Simulation summary

formula & symmetry & case & method & remark & result \\
\hline
GeHfSiN$_{4}$ & P2$_{1}$/m & - & LAK & - & harmonic average of the effective mass of holes over crystal directions 1.660 m0 \\
BaSr$_{2}$Si$_{6}$N$_{2}$O$_{12}$ & P$\bar{3}$ & - & DFT-r2SCAN & - & harmonic average of the effective mass of holes over crystal directions 2.194 m0; ΔH$_{mix}$ relative to Ba$_{3}$Si$_{6}$N$_{2}$O$_{12}$ (P$\bar{3}$) and Sr$_{3}$Si$_{6}$N$_{2}$O$_{12}$ (P$\bar{3}$) 3.008 meV per atom \\
AgAu$_{3}$As$_{4}$O$_{12}$ & C2 & - & DFT-PBE & doubtful & harmonic average of the effective mass of holes over crystal directions 4.746 m0 \\
Lu$_{4}$S$_{5}$O & C2 & - & DFT-r2SCAN & - & harmonic average of the effective mass of holes over crystal directions 0.994 m0; highest zone-center phonon frequency of the computed cell 413.3 cm⁻¹; ΔH$_{mix}$ relative to Lu$_{2}$S$_{3}$ (R$\bar{3}$c) and Lu$_{2}$O$_{3}$ (R$\bar{3}$c) 80.06 meV per atom \\
BiSb$_{5}$Te$_{9}$ & Cm & 2D sheet, 2 monolayers & DFT (LDA) & - & harmonic average of the effective mass of holes over crystal directions 0.328 m0 \\
InTe & R3m & sheet, 2 layers & PBE+D3(BJ) & - & harmonic average of the effective mass of holes over crystal directions 1.084 m0 \\
MgZnInAl3O8 & Cm & - & DFT-r2SCAN & doubtful & harmonic average of the effective mass of holes over crystal directions 4.278 m0 \\
2H β-GaSe & - & 2D sheet, 2 monolayers & PBE+D3(BJ) & - & harmonic average of the effective mass of holes over crystal directions 2.110 m0 \\
ordered In$_{0.5}$Ga$_{0.5}$Se & R3m & - & optB88-vdW & - & harmonic average of the effective mass of holes over crystal directions 0.110 m0 \\
SrPbHfTiO6 & Pmmm & - & PBE+U & - & harmonic average of the effective mass of holes over crystal directions 0.505 m0 \\
LaY5Nb2O14 & C2/m & - & DFT-PBE & - & harmonic average of the effective mass of holes over crystal directions 1.999 m0 \\
ordered W$_{0.5}$Mo$_{0.5}$S$_{1.5}$Se$_{0.5}$ & Cm & - & DFT (LDA) & - & harmonic average of the effective mass of holes over crystal directions 0.771 m0 \\
ordered As$_{2}$S$_{1.5}$Se$_{1.5}$ & Cm & - & PBE+D3(BJ) & - & harmonic average of the effective mass of holes over crystal directions 0.361 m0 \\
ScCl$_{3}$ & R$\bar{3}$ & 2D sheet, 1L & GLLB-SC & doubtful & harmonic average of the effective mass of holes over crystal directions 0.972 m0 \\
ordered Ga$_{0.5}$Al$_{0.5}$P & P3m1 & - & TPSS & - & harmonic average of the effective mass of holes over crystal directions 0.334 m0 \\
Ti$_{3}$SiO$_{8}$ & Immm & - & DFT-PBEsol & - & harmonic average of the effective mass of holes over crystal directions 1.903 m0; ΔH$_{mix}$ relative to TiO$_{2}$ (P42/mnm) and SiO$_{2}$ (P42/mnm) 40.99 meV per atom \\